Simulation summary

r²SCAN+rVV10 predicts that polar orthorhombic (Pca21) Hf0.5Zr0.5O2 with Y on 3.12% of the cation sites, Gd on 3.12% of the cation sites and compensating vacancies on 1.56% of the O sites (stress-free, one quasi-random Hf15Zr15YGdO63 cell, single domain, axis 1 the long one and 3 along the polarization as counted from fluorite) (remark: not checked against measurements) has a piezoelectric constant e33 of -1.50 C/m², a piezoelectric constant e31 of -1.34 C/m², a piezoelectric constant e32 of -1.64 C/m², a piezoelectric constant e15 of -0.19 C/m² and a piezoelectric constant e24 of 0.64 C/m².
transition-state theory on r²SCAN+rVV10 gives the reaction [C5H9O2]* + MoCl5 → Cl* + [C5H9O2]MoCl4* at a full inhibitor layer of pivalic acid (bound by tBuCOOH → C5H9O2* + ½ H2; 3.9 per nm²) on clean (100) surface of TiN (in-plane cell area 1.78 nm², pressure of the gas 10 Pa) (remark: not checked against measurements; each molecule is taken to wait as the bound ion; from a constrained structure, not a true saddle; the adsorbed precursor is ionized, so this holds only at about one per cell; the final products' energy is unknown; the reference layer relaxed to a lower form; with estimated vibrations) a log10 of the net rate per site in s⁻¹, ignoring competing reactions (250 °C) of -23.7, a log10 of the net rate per site in s⁻¹, ignoring competing reactions (400 °C) of -17.6 and a log10 of the net rate per site in s⁻¹, ignoring competing reactions (550 °C) of -14.8.
transition-state theory on rev-vdW-DF2//r²SCAN+rVV10 predicts that the ligand transfer F* + SiCl4 → Cl* + SiFCl3, which hands Cl to a top Ga atom (originally bonded to 3 F and 2 O) on fluorinated β-Ga2O3(010), with 11.6 F per nm² (1.37 nm² cell) (remark: r2SCAN+rVV10 missed its lab check on barriers; the surface is metastable, as it has a lower form) has a log10 of the rate of crossing the barrier in s⁻¹ (from the gas at 1 Torr, per free site, 150 °C) of 1.2, a log10 of the rate of crossing the barrier in s⁻¹ (from the gas at 1 Torr, per free site, 250 °C) of 1.1, a log10 of the rate of crossing the barrier in s⁻¹ (from the gas at 1 Torr, per free site, 350 °C) of 1.0, a log10 of the rate constant of crossing the barrier in s⁻¹ (from the adsorbed state, 150 °C) of 8.4, a log10 of the rate constant of crossing the barrier in s⁻¹ (from the adsorbed state, 250 °C) of 9.2 and a log10 of the rate constant of crossing the barrier in s⁻¹ (from the adsorbed state, 350 °C) of 9.8.
ωB97M-V//ωB97X-D3(BJ) predicts that the gas-phase ion-pair formation e⁻ + W(NtBu)2(NMe2)2 → W(NtBu)(NMe2)2⁺ + NtBu⁻ + e⁻ (remark: not checked against measurements) has a thermochemical threshold energy at 0 K of 10.76 eV.
r²SCAN+rVV10 predicts that tetragonal (P42/nmc) ZrO2 with Ti on 6.25% of the cation sites (clamped to the polar phase's (111) plane at -1% biaxial strain, in its own lowest orientation, one quasi-random Zr30Ti2O64 cell) has a mean Bader charge of Ti of 2.33 e, a mean Bader charge of Zr of 2.70 e and a mean Bader charge of O of -1.34 e.
HSE06 on r²SCAN geometries predicts that an In atom (neighbours O at 2.10, 2.11, 2.12, 2.14 and 2.17 Å; nearest metal Ga at 3.13 Å; 4.79 Å from the defect) at an O vacancy (charge +1; the missing O was bonded to 2 Ga and 2 Zn; nearest metals Ga at 1.7 Å, Zn at 2.1 Å, Zn at 2.3 Å, Ga at 2.6 Å and Zn at 3.5 Å) in low-density non-crystalline InGaZnO4 (mass density 5.24 g/cm³) (remark: a learned potential made the glass; the structure isn't a minimum in HSE06; this form is never the stable one in HSE06) has a net s spin on the atom (in its PAW sphere) of 0.005 electrons, a net p spin on the atom (in its PAW sphere) of 0.003 electrons and a net d spin on the atom (in its PAW sphere) of 0.001 electrons.
r²SCAN + Landauer transport predicts that C at the bcc Mo Σ19(116)[1-10] STGB (interstitial solute, areal density 1.63 nm⁻²) (remark: this method missed its lab check on pure metals' clean boundaries; may not be converged) has a specific resistance added to the clean boundary's of -0.087 fΩ m², a specific resistance of 0.764 fΩ m², a mean electron reflection probability of 48.5 % and a Landauer conductance per area of 0.6355 ×10¹⁵ S/m².
ωB97X-D3(BJ) gives gaseous CH2FCHF2⁻ (doublet, in loosely held pieces, anion of: 1,1,2-trifluoroethane) (remark: the ion is at best metastable) a shortest C-F distance of 1.394 Å, a shortest C-H distance of 1.083 Å and a C-C distance of 1.471 Å.
DFT-r2SCAN gives an O3≡Si• dangling bond near the SiO2/Si0.5Ge0.5(001) interface, with the Si0.5Ge0.5 pseudomorphically strained to Si (3.6 Å into the amorphous SiO2 from interface 2, total charge +1, reaction: Si-H + H on an anion → bare Si + H2) (remark: one path at one site in one model; only H's modes are counted; the same calculation in HSE06 missed its lab check) a zero-point correction to the forward barrier (with hydrogen) of -0.150 eV, a zero-point correction to the forward barrier (with deuterium) of -0.106 eV, a zero-point correction to the reverse barrier (with hydrogen) of 0.009 eV, a zero-point correction to the reverse barrier (with deuterium) of 0.006 eV, a zero-point correction to the reaction energy (with hydrogen) of -0.159 eV and a zero-point correction to the reaction energy (with deuterium) of -0.112 eV.
ωB97X-D3(BJ) gives gaseous Zn(OH)(acac)⁺ (doublet, cation of: (acetylacetonato)(hydroxo)zinc) a Hirshfeld charge on the Zn atom of 0.66 e, a Hirshfeld charge on the hydroxo ligand of -0.26 e, a Hirshfeld charge on the acetylacetonato ligand of 0.60 e, a Hirshfeld spin population on the Zn atom of 0.01, a Hirshfeld spin population on the hydroxo ligand of 0.00 and a Hirshfeld spin population on the acetylacetonato ligand of 0.98.
DD-PBE0 on HSE06 geometries gives Mg on Zn's site next to a vacancy of Zn in wurtzite ZnO in P63mc (charge -1, spin 1/2, about Cs symmetry, nucleus: Zn with 4 O at 1.96 to 1.99 Å, 3.56 Å from the atom with the most spin, mean of 2 alike) (remark: the isotropic part lacks core polarization) an isotropic ⁶⁷Zn hyperfine coupling a of -1.03 MHz and an axial ⁶⁷Zn hyperfine coupling b (A∥ = a + 2b) of 0.08 MHz.
rev-vdW-DF2 predicts that HCOOH on Ir(211) has a shortest bond from adsorbate O to surface Ir of 2.12 Å, a longest O-C bond length within the adsorbate of 1.30 Å, a C-H bond length within the adsorbate of 1.10 Å and a O-H bond length within the adsorbate of 1.02 Å.
DD-PBE0 predicts that F on O's site in amorphous In-Ga-Zn oxide (In:Ga:Zn = 1:1:4) (at an O site originally bonded to Zn at 1.87 Å, Zn at 1.92 Å, Zn at 1.93 Å, In at 2.24 Å) (remark: a learned potential made the glass; not checked against measurements; one site in one model) has a transition level below conduction band (+1/-1) of -0.15 eV.
r²SCAN+rVV10 predicts that anatase TiO2 with 1 Mg for Ti and 2 Ta for Ti in 16 formula units (lowest arrangement found, stress-free, space group P-4m2) (remark: not checked against measurements) has a share of O in the valence band edge of 0.96 and a share of Ti in the conduction band edge of 0.97.
DFT-PBEsol gives SrTiO3 (perovskite, 4 f.u. cell, 1 Hf in place of Ti) (pseudomorphic (001) film on SrVO3, P4 symmetry) (remark: not checked against measurements; for one orientation of the dopants) a lowest zone-center optical phonon (20-atom cell, no LO-TO splitting) of 95 cm-1 and a highest zone-center optical phonon (20-atom cell, no LO-TO splitting) of 859 cm-1.
DFT-HSE06 gives an Au atom occupying a Ga lattice site (Au(Ga)) in zinc-blende GaP (spin-polarized, total moment 3 μB at charge state +1 and 2 μB at charge state 0) (remark: the spin is unsure; such values missed their lab check) a relaxation energy (charge +1, from the geometry of charge 0) of 0.16 eV, a Huang Rhys factor (charge +1, from the geometry of charge 0) of 11, an effective phonon energy (charge +1, along the +1/0 configuration coordinate) of 13 meV, a relaxation energy (charge 0, from the geometry of charge +1) of 0.16 eV, a Huang Rhys factor (charge 0, from the geometry of charge +1) of 11 and an effective phonon energy (charge 0, along the +1/0 configuration coordinate) of 14 meV.